Calculated properties

Formula	System	Method	Result
first transition state in the aqueous cleavage of the Si-N bond of Si(NHSiH3)3-NH2 (a cluster model of silicon nitride) by H3PO4 with H3O⁺	3 further explicit waters, etchant at 1 mol/L, its parts already together, associative path; at this point: Si-O forms	ωB97M-V/SMD//B3LYP-D4	Si-N Wiberg bond order (bond to the leaving group) 0.52; intrinsic atomic orbital charge on the central Si 1.73 e; intrinsic atomic orbital charge on the leaving N -0.76 e; Si-O Wiberg bond order (forming bond) 0.17
second transition structure along the aqueous pathway for H$_{3}$O⁺-assisted Si–N scission by HF in SiCN modeled as a Si(OH)$_{3}$-NHCH$_{3}$ cluster	3 further explicit waters, etchant at 1 mol/L, its parts already together, associative path; at this point: Si-N breaks and H transfer	ωB97M-V/SMD//B3LYP-D4	Si-N Wiberg bond order (bond to the leaving group) 0.09; intrinsic atomic orbital charge on the central Si 1.98 e; intrinsic atomic orbital charge on the leaving N -0.69 e
fourth intermediate in the aqueous cleavage of the Si-N bond of SiF3-NHSiH3 (a cluster model of silicon nitride) by water (helped by H2PO4⁻)	3 further explicit waters, etchant at 1 mol/L, associative path; at this point: adduct	ωB97M-V/SMD//B3LYP-D4	Si-N Wiberg bond order (bond to the leaving group) 0.41; intrinsic atomic orbital charge on the central Si 1.92 e; intrinsic atomic orbital charge on the leaving N -0.93 e
second intermediate in the aqueous cleavage of the Si-N bond of Si(NHSiH3)(OSiH3)(OH)-NHSiH3 (a cluster model of silicon oxynitride) by HF with H3O⁺	3 further explicit waters, etchant at 1 mol/L, its parts already together, associative path; at this point: adduct	ωB97M-V/SMD//B3LYP-D4	Si-N Wiberg bond order (bond to the leaving group) 0.72; intrinsic atomic orbital charge on the central Si 1.84 e; intrinsic atomic orbital charge on the leaving N -1.15 e; Si-F Wiberg bond order (new bond) 0.49
second intermediate species in Si–N bond rupture via H$_{3}$PO$_{4}$ attack on Si(NH$_{2}$)(OH)$_{2}$-N(SiH$_{3}$)$_{2}$ (a molecular model of silicon nitride) in water	3 further explicit waters, etchant at 1 mol/L, associative path; at this point: adduct	ωB97M-V/SMD//B3LYP-D4	Si-N Wiberg bond order (bond to the leaving group) 0.41; intrinsic atomic orbital charge on the central Si 1.84 e; intrinsic atomic orbital charge on the leaving N -1.10 e
first intermediate in the aqueous cleavage of the Si-N bond of Si(NH2)2F-NH2 (a cluster model of silicon nitride) by water	3 further explicit waters, in pure water, associative path; at this point: adduct	ωB97M-V/SMD//B3LYP-D4	Si-N Wiberg bond order (bond to the leaving group) 0.73; intrinsic atomic orbital charge on the central Si 1.81 e; intrinsic atomic orbital charge on the leaving N -1.01 e; Si-O Wiberg bond order (new bond) 0.29
the first transition state in the aqueous cleavage of the Si-N bond of Si(NH2)F2-NHSiH3 (a cluster model of silicon nitride) by HF with H3O⁺	3 further explicit waters, etchant at 1 mol/L, its parts already together, associative path; at this point: Si-O forms and H transfer	ωB97M-V/SMD//B3LYP-D4	Si-N Wiberg bond order (bond to the leaving group) 0.88; intrinsic atomic orbital charge on the central Si 1.97 e; intrinsic atomic orbital charge on the leaving N -1.19 e; Si-O Wiberg bond order (forming bond) 0.19
third transition state in the aqueous cleavage of the Si-N bond of Si(OH)3-NHSi(CH3)3 (a cluster model of SiCN) by F⁻	3 further explicit waters, etchant at 1 mol/L, associative path; at this point: H transfer	ωB97M-V/SMD//B3LYP-D4	Si-N Wiberg bond order (bond to the leaving group) 0.39; intrinsic atomic orbital charge on the central Si 1.87 e; intrinsic atomic orbital charge on the leaving N -0.92 e
second intermediate (INT2) in Si-N bond cleavage by OH⁻(aq) in silicon nitride represented by the cluster SiF$_{3}$-NH$_{2}$	3 further explicit waters, etchant at 1 mol/L, associative path; at this point: adduct	ωB97M-V/SMD//B3LYP-D4	Si-N Wiberg bond order (bond to the leaving group) 0.75; intrinsic atomic orbital charge on the central Si 1.96 e; intrinsic atomic orbital charge on the leaving N -1.02 e; Si-O Wiberg bond order (new bond) 0.68
second transition state in the aqueous cleavage of the Si-N bond of SiF3-N(SiH3)2 (a cluster model of silicon nitride) by water	3 further explicit waters, in pure water, associative path; at this point: H transfer	ωB97M-V/SMD//B3LYP-D4	Si-N Wiberg bond order (bond to the leaving group) 0.59; intrinsic atomic orbital charge on the central Si 1.97 e; intrinsic atomic orbital charge on the leaving N -1.22 e
the first intermediate in the aqueous cleavage of the Si-N bond of Si(NHSiH3)2(OH)-NHSiH3 (a cluster model of silicon nitride) by HF2⁻	3 further explicit waters, etchant at 1 mol/L, associative path; at this point: adduct	ωB97M-V/SMD//B3LYP-D4	Si-N Wiberg bond order (bond to the leaving group) 0.74; intrinsic atomic orbital charge on the central Si 1.76 e; intrinsic atomic orbital charge on the leaving N -1.17 e; Si-F Wiberg bond order (new bond) 0.40
third intermediate in the aqueous cleavage of the Si-N bond of Si(NHSiH3)F2-NHSiH3 (a cluster model of silicon nitride) by water (helped by H3PO4)	3 further explicit waters, etchant at 1 mol/L, associative path; at this point: adduct	ωB97M-V/SMD//B3LYP-D4	Si-N Wiberg bond order (bond to the leaving group) 0.50; intrinsic atomic orbital charge on the central Si 1.94 e; intrinsic atomic orbital charge on the leaving N -0.93 e; Si-O Wiberg bond order (new bond) 0.70